{"formula": "FeNi3(100)", "sg": "Pmmn", "case": "8.1 Å film", "xc": "PET-OMat-S (machine-learned potential)", "surface energy γ [J/m²]": 2.06}
{"formula": "ZrTiGe2Si2", "sg": "C2", "case": "(100) surface, 8.7 Å film", "xc": "GGA-PBEsol", "surface energy γ [J/m²]": 1.67}
{"formula": "PtNi3Si4", "sg": "Pm", "case": "neutral Pt on the Ni site (PtNi) (site 3 of 3), 32-atom cell", "xc": "GGA-PBEsol", "D(E) averaged from about 0.4 eV below to about 0.4 eV above EF [states/eV per atom]": 0.285}
{"formula": "Ir7Pt", "sg": "Cmmm", "case": "Ga substituting for Pt, 1 in 4", "xc": "r²SCAN", "lattice parameter a [Å]": 5.459, "lattice constant b [Å]": 7.714, "lattice parameter c [Å]": 5.462, "mean dopant–neighbour distance over the 12 closest atoms [Å]": 2.718, "atomic volume change ΔΩ/Ω0 [%]": -0.245}
{"formula": "NiAgCu2", "sg": "P21/m", "case": "(010) surface, 7.9 Å film", "xc": "BLYP", "remark": "doubtful", "D(E) averaged from about 0.2 eV below to about 0.2 eV above EF [states/eV per atom]": 0.497}
{"formula": "MnEuO2", "sg": "R-3m", "xc": "PET-OMat-S (machine-learned potential)", "remark": "not the ground state", "softest optical mode frequency at q = 0 (negative if unstable) [cm⁻¹]": 93.27}
{"formula": "ordered Sn0.5Ge0.25Si0.25", "sg": "P3m1", "case": "neutral Ge vacancy defect (VGe) (next to 3 Si and 1 Sn), 32-atom cell, from the pure elements", "xc": "GGA-PBEsol", "defect formation energy [eV]": 1.55}
{"formula": "rock-salt hafnium monocarbide(001)", "sg": "Fm-3m", "case": "7.0 Å film", "xc": "GGA-PBE", "computed VBM–CBM gap [eV]": 0.00}